Computed values

formula  symmetry  case  theory  result
TiSn$_2$S$_3$Se$_3$  -  2D slab  GGA-PBE  average nearest-neighbour interatomic distance 2.544 Å; thickness between the outermost atoms 2.972 Å; unit-cell edge length a 6.454 Å; mean Sn-site bond distance (CN = 6) 2.665 Å
tetragonal ZrLaKO$_4$  P4/nmm, tetragonal  constrained to the KLaTiO$_4$ lattice  GGA-PBEsol  average nearest-neighbour interatomic distance 2.101 Å; mean Zr-site bond distance (CN = 5) 1.979 Å
trigonal CuP$_2$BiSe$_6$  P$\bar{3}$1c, trigonal  +1.5% [11$\bar{2}$0] uniaxial strain, lateral dimensions fixed  PBE+D3(BJ)  average nearest-neighbour interatomic distance 2.319 Å; minimum first-shell distance around P 2.211 Å; distance from P to its farthest first-shell neighbor 2.265 Å
orthorhombic AlIn$_2$As$_2$Sb  Imm2, orthorhombic  +2% [001] uniaxial strain, lateral dimensions fixed  LDA  average nearest-neighbour interatomic distance 2.597 Å; minimum first-shell distance around As 2.516 Å; distance from As to its farthest first-shell neighbor 2.645 Å
1T-PtSe$_2$  -  (0001) biaxial strain, ε$_∥$ = +2%, ε$_⊥$ = 0  PBE+D3(BJ)  average nearest-neighbour interatomic distance 2.548 Å; minimum first-shell distance around Pt 2.548 Å; distance from Pt to its farthest first-shell neighbor 2.548 Å
baddeleyite-type TaNO  -  +3% [100] uniaxial strain, lateral dimensions fixed  GGA-PBE  average nearest-neighbour interatomic distance 2.048 Å; minimum first-shell distance around O 2.032 Å; distance from O to its farthest first-shell neighbor 2.171 Å
cubic PtNi$_3$  Pm$\bar{3}$m, cubic  constrained to the Ni$_3$Fe lattice  GGA-PBE  average nearest-neighbour interatomic distance 2.506 Å; mean Pt-site bond distance (CN = 12) 2.506 Å
monoclinic MgH$_4$O$_2$Cl$_2$  C2/m, monoclinic  [001], [010] shear strain component = +2.25%  GGA-PBE  average nearest-neighbour interatomic distance 1.370 Å; minimum first-shell distance around Cl 2.189 Å; distance from Cl to its farthest first-shell neighbor 2.224 Å